Calculated properties

A neutral Ir_Na center in NaRaIrH6 (#216) (36-atom cell) was studied in r²SCAN+rVV10, where its total spin moment per cell equals 2 Bohr magnetons and its maximum site-projected spin moment equals 1.748 Bohr magnetons.